Within r2SCAN, Hf$_{2}$ZrNiIr$_{2}$Al$_{3}$ [Amm2, #38] is found to have a ρλ product along the least favorable axis of 59.4 ×10⁻¹⁶ Ω m². LaAg$_{6}$Zn$_{2}$ [P4/mmm, #123] was studied in r2SCAN, where its shortest Zn–Zn distance equals 2.53 Å, its Ag–Zn nearest-neighbor distance equals 2.63 Å, its shortest Ag–Ag distance equals 2.89 Å and its La–Zn nearest-neighbor distance equals 3.28 Å. Within r2SCAN, TaRh$_{2}$Pt [P4/mmm, #123] is found to have a formation energy per atom of -0.72 eV atom⁻¹. Within r2SCAN, AgAsSeO$_{6}$ [P312, #149] is found to have a mean Bader charge on silver atoms of 0.82 e, a mean Bader charge on arsenic atoms of 2.84 e, a mean Bader charge on selenium atoms of 2.84 e and a mean Bader charge on oxygen atoms of -1.08 e. La$_{2}$AuZn$_{4}$Si$_{3}$ [P$\bar{4}$m2, #115] was studied in r2SCAN, where its DOS at E$_{F}$ equals 0.22 per eV per atom. Ag$_{2}$MgSiSe$_{4}$ [I$\bar{4}$2m, #121] was studied in r2SCAN+rVV10, where its electron effective mass equals 0.18 mₑ. Within r2SCAN+rVV10, Tl3Pb2PuTe6 [C2/m] is found to have a net spin moment of 0.00 Bohr magnetons per atom. Within r2SCAN, Y$_{2}$Pd$_{4}$ZnGe$_{3}$ [P$\bar{4}$m2, #115] is found to have a mean Y Bader volume of 16.0 Å3, a mean Pd Bader volume of 20.5 Å3, a mean Zn Bader volume of 14.2 Å3 and a mean Ge Bader volume of 17.8 Å3. Within r2SCAN+rVV10, NaBiMnSe$_{3}$ [P2$_{1}$/m, #11] is found to have a Mn–Se nearest-neighbor distance of 2.51 Å, a Bi–Se nearest-neighbor distance of 2.76 Å and a Na–Se nearest-neighbor distance of 3.02 Å. Cu$_{2}$NiSiO$_{5}$ [C2/m, #12] was studied in r2SCAN+U shifted to the HSE06 gap, where its principal refractive index at 589 nm (59° from a) equals 1.93, its b-axis refractive index at 589 nm equals 1.97 and its index of refraction at 589 nm for light polarized 30° from the c-axis equals 1.99. Within r2SCAN, Bi$_{2}$MgIrO$_{6}$ [P2$_{1}$/c, #14] is found to have an Ir–O nearest-neighbor distance of 2.00 Å, a Mg–O nearest-neighbor distance of 2.08 Å and a Bi–O nearest-neighbor distance of 2.33 Å. Within r2SCAN, inverse Heusler Fe$_{2}$RhSi is found to have a free-carrier plasma frequency of 4.87 eV, a r.m.s. Fermi speed of 5.46 ×10⁵ m/s, a ρ$_{0λ}$ product of 13.2 ×10⁻¹⁶ Ω m² and a spin polarization of the current of 92 %.